Simulation summary

F on N's site with added H near the interface of Si3N4 on the polar faces of GaN (3.2 Å into the GaN from interface 1, the Ga face, (0001), of GaN against Si3N4) was studied in HISS (remark: one site in one model; not checked against measurements), where its passivation energy referenced to molecular H<sub>2</sub> (negative = exothermic, E<sub>F</sub> at mid-gap of GaN) equals 0.61 eV.

Within r2SCAN, a V_O–H complex near the Ge(001)/HfO<sub>2</sub> interface (interface 1 (upper Ge(001) against HfO<sub>2</sub>) + 0.4 Å into a-HfO<sub>2</sub>) (remark: one site in one model; the passivant doesn't stay bonded at the defect; includes a wider rearrangement of the stack; not checked against measurements) is found to have a passivation energy E<sub>pass</sub> vs. molecular H<sub>2</sub> (E<sub>F</sub> = E<sub>v</sub> + E<sub>g</sub>/2 of Ge, exothermic if negative) of -0.89 eV.

N on O's site with added H near the interface of amorphous Al2O3 on β-Ga2O3(-201) (5.9 Å from interface 1 on the β-Ga<sub>2</sub>O<sub>3</sub> side) was studied in HISS (remark: one site in one model; its depth differs with its charge; not checked against measurements), where its passivation reaction energy (negative if exothermic) exchanging atoms with H2 molecules (Fermi level at mid-gap of β-Ga2O3) equals -1.72 eV.

Within HISS, a Si vacancy with added 3 H near the interface of amorphous SiO2 on amorphous InGaZnO4 (1.8 Å into the amorphous SiO2 from interface 1) (remark: one site in one model; includes a wider rearrangement of the stack; not checked against measurements) is found to have a ΔE<sub>pass</sub> relative to H<sub>2</sub> molecules, E<sub>F</sub> at mid-gap of a-InGaZnO<sub>4</sub> (negative = exothermic) of -6.50 eV.

a Si dangling bond (backed by three Si) with added H near the interface of HfO2/SiO2 on Si(001) (0.6 Å below the upper SiO<sub>2</sub>/Si(001) interface (interface 1), in the Si) was studied in HISS (remark: one site in one model; a lower structure may be missing; the same calculation in HSE06 missed its lab check), where its passivation energy E<sub>pass</sub> vs. molecular H<sub>2</sub> (E<sub>F</sub> = E<sub>v</sub> + E<sub>g</sub>/2 of Si, exothermic if negative) equals -1.24 eV.

an O dangling bond (backed by three Hf) with added H near the interface of amorphous HfO2 on monolayer WS2 (1.5 Å into the a-HfO<sub>2</sub> from interface 2) was studied in HISS (remark: one site in one model; a lower structure may be missing; not checked against measurements), where its ΔE of passivation with a H<sub>2</sub> molecular reference at E<sub>F</sub> = E<sub>midgap</sub>(1L WS<sub>2</sub>), negative = exothermic equals -1.70 eV.

Within HISS, a Ga dangling bond with three N back-bonds plus an added H atom near the interface between SiO<sub>2</sub> and GaN(1-100) (distance from interface 2 into the GaN: 0.7 Å) (remark: one site in one model; a lower structure may be missing; not checked against measurements) is found to have a passivation energy referenced to molecular H<sub>2</sub> (negative = exothermic, E<sub>F</sub> at mid-gap of GaN) of 0.16 eV.

Within r2SCAN, a Si vacancy with added 3 H near the interface of pseudomorphic Si0.5Ge0.5 on Si(001) (d<sub>int</sub> = 3.4 Å (in Si, from interface #1)) (remark: one site in one model; not checked against measurements) is found to have a passivation energy referenced to molecular H<sub>2</sub> (negative = exothermic, E<sub>F</sub> at mid-gap of Si<sub>0.5</sub>Ge<sub>0.5</sub>) of -1.89 eV.